Simulation summary

r²SCAN predicts that a neutral V_Ni center (12-fold site) in CeNi9Si2 in I4_1/amd (vs. pure elements, 24 atoms/cell) has a formation energy E_f of 1.72 eV.

HSE predicts that a neutral Hf_Cu center in Hf2Pd2Cu2InGa in P-4m2 (vs. pure elements, 32 atoms/cell) (remark: doubtful: it includes the strain energy of another functional's geometry) has a formation energy E_f of 1.50 eV.

PET-OMat-S (machine-learned potential) gives a neutral Mo_W center in WMoSi2 in P4mm (vs. pure elements, 32 atoms/cell) a formation energy E_f of -0.24 eV.

GGA-PBEsol gives a neutral H_i center in YSc2Zn in P4mm (vs. pure elements, 32 atoms/cell) a formation energy E_f of -1.15 eV.

r²SCAN gives a neutral Cu_Ti center in Ti2CoCuAl4 in R-3m (vs. pure elements, 32 atoms/cell) a formation energy E_f of -1.58 eV.

AM05 predicts that a neutral Ga_As center (site 1 of 2) in Ga3As2Sb in R3 (vs. pure elements, 24 atoms/cell) (remark: doubtful: it includes the strain energy of another functional's geometry) has a formation energy E_f of 1.68 eV.

HSE predicts that a neutral V_Pt center in Pt2Pd8Sn in P-1 (vs. pure elements, 33 atoms/cell) (remark: doubtful: it includes the strain energy of another functional's geometry) has a formation energy E_f of 1.53 eV.

HSE gives a neutral Ge_i center in CaCoNiGe2 in I-4m2 (vs. pure elements, 25 atoms/cell) (remark: doubtful: it includes the strain energy of another functional's geometry) a formation energy E_f of 2.98 eV.

GGA-PBEsol predicts that a neutral Au_Zn center (10-fold site) in CaAu2Zn5 in Immm (vs. pure elements, 24 atoms/cell) has a formation energy E_f of -0.25 eV.

HSE gives a neutral V_Hf center in HfZr3N2 in P-3m1 (vs. pure elements, 36 atoms/cell) (remark: doubtful: it includes the strain energy of another functional's geometry) a formation energy E_f of 3.81 eV.

WC gives a neutral V_Sc center (8-fold site) in Sc4Ag2CuAl in R-3m (vs. pure elements, 32 atoms/cell) (remark: doubtful: it includes the strain energy of another functional's geometry) a formation energy E_f of 2.35 eV.

MACE-MPA-0 (machine-learned potential) predicts that a neutral Ga vacancy (site 3 of 3) in In3Ga5N8 in Cm (32-atom cell, from the pure elements) has a formation energy E_f of 6.06 eV.

rSCAN predicts that a neutral C_i center in La6In2NO in Fm-3m (vs. pure elements, 40 atoms/cell) (remark: doubtful: it includes the strain energy of another functional's geometry) has a formation energy E_f of 0.87 eV.

r²SCAN+D4 predicts that a neutral As_i center in In6GaAs6Sb in P1 (vs. pure elements, 28 atoms/cell) (remark: doubtful) has a formation energy E_f of 2.59 eV.

HSE gives a neutral V_Y center in YAu5 in F-43m (Y-rich limit, 24-atom supercell) (remark: doubtful: it includes the strain energy of another functional's geometry) a formation energy E_f of 3.73 eV.

r²SCAN predicts that a neutral K_i center in KTlAu2Te2 in P-3m1 (vs. pure elements, 24 atoms/cell) has a formation energy E_f of 0.24 eV.

r²SCAN gives a neutral Ti_Ga center in Ti3Ga in Pm-3n (Ti-rich limit, 32-atom supercell) a formation energy E_f of 0.51 eV.

WC predicts that a neutral Li_i center in Cu2Ti3O8 in C2/m (vs. pure elements, 26 atoms/cell) (remark: not the ground state; doubtful: it includes the strain energy of another functional's geometry) has a formation energy E_f of -3.69 eV.

rev-vdW-DF2 predicts that a neutral V_Hf center (next to 6 Hf, 2 Ir and 6 Zn) in Hf4IrZn3 in Pmmm (vs. pure elements, 32 atoms/cell) (remark: doubtful: it includes the strain energy of another functional's geometry) has a formation energy E_f of 1.46 eV.

r²SCAN predicts that a neutral Au_Ru center in La5Ru2Au in Fmmm (vs. pure elements, 32 atoms/cell) has a formation energy E_f of -0.76 eV.

HSE gives a neutral Mg_Ag center in MgAgF4 in P2_1/c (vs. pure elements, 24 atoms/cell) (remark: doubtful: it includes the strain energy of another functional's geometry) a formation energy E_f of -7.79 eV.

GGA-PBEsol gives a neutral V_Pb center in PdPbF6 in R-3m (vs. pure elements, 32 atoms/cell) a formation energy E_f of 7.20 eV.

DFT-LDA predicts that a neutral V_Sc center in YScSb2 in P-3m1 (vs. pure elements, 36 atoms/cell) (remark: doubtful: it includes the strain energy of another functional's geometry) has a formation energy E_f of 4.34 eV.

DFT-LDA gives a neutral V_Mo center in MoCuAl4 in I4/mmm (vs. pure elements, 24 atoms/cell) a formation energy E_f of 3.60 eV.